* initially bare Si(100), with buckled dimers (p(2×2)), then modified (added F: 1.7 per nm²), recoil ejection of F from the surface, kick along the outward normal to the F atom, which has 1 F-Si bond to the surface and is outermost, 1.18 nm² cell at 0 K: r2SCAN (remark: Bader's method divides the host's own bonds unreliably) average net atomic charge (Bader) per Si atom bonded to it before the recoil is applied 0.79 e